Crystal  Space group  Theory  Mean atomic volume [A^3/atom]
WSiB  Cmcm  r²SCAN  11.0